Simulation summary

Q: What does DFT (PBEsol) give for Si2GeSn (P3m1) (-1.6% uniaxial strain along [11-20])?
A: The lattice parameter a is 4.059 Å, the unit cell dimension c is 6.738 Å, the crystal density is 4.321 g cm⁻³, the average distance from each atom to its closest neighbor is 2.422 Å, the shortest Ge–neighbor distance in the first coordination shell is 2.446 Å and the largest Ge–ligand distance in the first coordination shell is 2.643 Å.

Task: estimate the r2SCAN meta-GGA result for orthorhombic intermetallic TiTaNb2Ru4 (Amm2, #38).
Answer: lattice parameter a 4.335 Å, lattice parameter b 6.593 Å, unit cell dimension c 8.658 Å, crystal density 10.99 g cm⁻³, average distance from each atom to its closest neighbor 2.674 Å and shortest Ta–neighbor distance in the first coordination shell 2.673 Å

Task: estimate the DFT-LDA result for cubic cesium potassium molybdenum fluoride CsKMoF6 (F-43m, #216) (+0.8% uniaxial strain along [111]).
Answer: lattice parameter a 8.469 Å, crystal density 4.177 g cm⁻³, average distance from each atom to its closest neighbor 2.176 Å, shortest F–neighbor distance in the first coordination shell 1.944 Å, largest F–ligand distance in the first coordination shell 1.944 Å and average Poisson strain -0.281 %

Q: What does DFT (PBEsol) give for 4H-RuBaO3 (P63/mmc, #194) (+3% biaxial strain in the (0001) plane)?
A: The lattice parameter a is 5.845 Å, the unit cell dimension c is 9.272 Å, the crystal density is 6.934 g cm⁻³, the average distance from each atom to its closest neighbor is 2.175 Å, the shortest O–neighbor distance in the first coordination shell is 1.993 Å and the largest O–ligand distance in the first coordination shell is 1.996 Å.
Experimentally, unstrained RuBaO3 (4H, P63/mmc) has a = 5.73, c = 9.5 Å (ceramic).

Q: What does DFT (PBEsol) give for In2Ga2SbBi3 (Pm) (-1.2% biaxial strain in the (001) plane)?
A: The lattice parameter a is 4.693 Å, the lattice parameter b is 4.731 Å, the unit cell dimension c is 9.677 Å, the crystal density is 8.638 g cm⁻³, the average distance from each atom to its closest neighbor is 2.962 Å and the shortest Ga–neighbor distance in the first coordination shell is 2.895 Å.

Task: estimate the PBE+D3(BJ) result for trigonal Se (P3221, #154) (+2% biaxial strain in the (0001) plane).
Answer: lattice parameter a 4.142 Å, unit cell dimension c 5.081 Å, crystal density 5.211 g cm⁻³, average distance from each atom to its closest neighbor 2.434 Å, shortest Se–neighbor distance in the first coordination shell 2.434 Å and largest Se–ligand distance in the first coordination shell 2.434 Å
In the lab, unstrained Se (α, blue, hexagonal, P3121) shows a density of 4.79 g/cm³ (293 K). In the lab, unstrained Se (γ, hexagonal, P3121) shows a = 4.36 Å.

Q: What does r2SCAN meta-GGA give for monoclinic ZrGeSi (P2, #3) (at 8 GPa)?
A: The lattice parameter a is 5.080 Å, the lattice parameter b is 8.625 Å, the unit cell dimension c is 5.147 Å, the crystal density is 6.497 g cm⁻³ and the average distance from each atom to its closest neighbor is 2.653 Å.

Task: estimate the DFT (PBEsol) result for rhombohedral indium gallium aluminum phosphide InGaAl2P4 (R3m, #160).
Answer: lattice parameter a 3.931 Å, unit cell dimension c 38.64 Å, crystal density 3.491 g cm⁻³, average distance from each atom to its closest neighbor 2.380 Å, shortest Al–neighbor distance in the first coordination shell 2.350 Å and largest Al–ligand distance in the first coordination shell 2.392 Å

Task: estimate the DFT (PBE) result for rhombohedral cesium platinum selenide CsPt2Se3 (R-3m, #166) (at 4 GPa).
Answer: lattice parameter a 7.398 Å, unit cell dimension c 19.99 Å, crystal density 7.993 g cm⁻³, average distance from each atom to its closest neighbor 2.623 Å, shortest Pt–neighbor distance in the first coordination shell 2.453 Å and largest Pt–ligand distance in the first coordination shell 2.532 Å

Task: estimate the DFT (PBE) result for Mn3FeSi4 (R3).
Answer: lattice parameter a 6.370 Å, unit cell dimension c 7.766 Å, crystal density 6.079 g cm⁻³, average distance from each atom to its closest neighbor 2.276 Å, shortest Fe–neighbor distance in the first coordination shell 2.262 Å and largest Fe–ligand distance in the first coordination shell 2.767 Å

Q: What does DFT (PBE) give for tetragonal NbZrCN (P4mm, #99) (-1.5% uniaxial strain along [001])?
A: The lattice parameter a is 3.227 Å, the unit cell dimension c is 17.90 Å, the crystal density is 7.486 g cm⁻³, the average distance from each atom to its closest neighbor is 2.221 Å, the shortest Nb–neighbor distance in the first coordination shell is 2.182 Å and the largest Nb–ligand distance in the first coordination shell is 2.283 Å.

Task: estimate the PBE+D3(BJ) result for monoclinic titanium tin sulfide TiSn3S8 (Pm, #6) (-0.8% biaxial strain in the (001) plane).
Answer: lattice parameter a 6.250 Å, lattice parameter b 3.565 Å, unit cell dimension c 11.56 Å, crystal density 4.259 g cm⁻³, average distance from each atom to its closest neighbor 2.513 Å and shortest Sn–neighbor distance in the first coordination shell 2.531 Å